DFT results

At the DFT (r2SCAN) level, intermetallic ScIrAl in No. 189 shows a crystallographic density D_x of 8.56 g/cm³, a crystal binding energy relative to isolated atoms of 5.92 eV/atom and a Fermi-level density of states of 0.65 per eV per atom.